{"formula": "Au7Cu", "sg": "Fm-3m", "xc": "PET-OMat-S (machine-learned potential)", "compression modulus [GPa]": 131}
{"formula": "Rh5Al3", "sg": "Cmmm", "xc": "PET-OMat-S (machine-learned potential)", "compression modulus [GPa]": 197}
{"formula": "AuMgBi", "sg": "P3m1", "xc": "PBEsol", "compression modulus [GPa]": 48}
{"formula": "NiZnGa", "sg": "P4_2/mmc", "xc": "SevenNet-0 (machine-learned potential)", "compression modulus [GPa]": 111}
{"formula": "As2SSe2", "sg": "C2/m", "xc": "HSE06+D3(BJ)", "compression modulus [GPa]": 34}
{"formula": "LuZnNO", "sg": "P4/mmm", "xc": "PET-OMat-S (machine-learned potential)", "compression modulus [GPa]": 160}
{"formula": "Ti2TaW5", "sg": "C2/m", "xc": "SevenNet-l3i5 (machine-learned potential)", "compression modulus [GPa]": 217}
{"formula": "MgAgAs-type TiPtGe", "xc": "PBEsol", "compression modulus [GPa]": 168}
{"formula": "LaCu2Si", "sg": "R-3m", "xc": "HSE06", "compression modulus [GPa]": 88}
{"formula": "Y2PtCuAl4", "sg": "Amm2", "xc": "PBEsol", "compression modulus [GPa]": 102}
{"formula": "CaBiN", "sg": "Pmmn", "xc": "r2SCAN", "compression modulus [GPa]": 53}
{"formula": "ZnYPd2", "sg": "P4/mmm", "xc": "PBEsol", "compression modulus [GPa]": 120}
{"formula": "AlGaTe3", "sg": "Cmc2_1", "xc": "rVV10", "compression modulus [GPa]": 31}
{"formula": "RbKNa2Se2", "sg": "P4mm", "xc": "PBEsol+D3(BJ)-ATM", "compression modulus [GPa]": 25}
{"formula": "Zr5Cr", "sg": "Cmmm", "xc": "PET-OMat-S (machine-learned potential)", "remark": "doubtful: it relaxed to a cell whose proportions differ from the given one's by over 8%", "compression modulus [GPa]": 90}
{"formula": "Zr2NiGe", "sg": "P21/m", "xc": "SevenNet-0 (machine-learned potential)", "remark": "doubtful: it relaxed to a cell whose proportions differ from the given one's by over 8%", "compression modulus [GPa]": 130}